Calculated properties

Calculations on Cl at an O vacancy near the interface of a HfO<sub>2</sub>/SiO<sub>2</sub> stack on Si(001) (a-SiO<sub>2</sub> region, 0.1 Å from interface 1 (top face of Si(001) facing SiO<sub>2</sub>)) with r²SCAN (remark: one site in one model; shallow levels aren't counted; the passivant doesn't stay bonded at the defect; its depth differs with its charge) yield a q for all E<sub>F</sub> within the Si band gap of -1 e.
With HISS, we obtain for a Si dangling bond (backed by three Si, a centre of the Pb family) with added Br near the interface of interface between Si<sub>4</sub>O<sub>5</sub>N<sub>2</sub> and Si(001) (0.9 Å from interface 1 on the Si side) (remark: one site in one model; shallow levels aren't counted; a lower structure may be missing) a q for all E<sub>F</sub> within the Si band gap of 0.00 e.
With r²SCAN, we obtain for B on Si's site near the interface of SiO2 on Si(001) (model 3) (3.5 Å from interface 1 on the Si side) (remark: one site in one model; shallow levels aren't counted) a q for all E<sub>F</sub> within the Si band gap of -1 e.
Calculations on interstitial O near the interface of Hf<sub>0.5</sub>Zr<sub>0.5</sub>O<sub>2</sub>/SiO<sub>2</sub> on Si(001) (2.8 Å into the amorphous Hf0.5Zr0.5O2 from interface 2, the first interface of SiO2 with Hf0.5Zr0.5O2, bonded to 2 Hf + 1 Zr at charge -2) with r²SCAN (remark: one site in one model; shallow levels aren't counted; the defect moves or rebonds away from this site) yield a q for all E<sub>F</sub> within the Si band gap of -2 e.